Simulation summary

We ran r²SCAN+rVV10 on the PbI2/Bi2Te2Se vdW heterojunction and found that its interface dipole is -0.059 eV.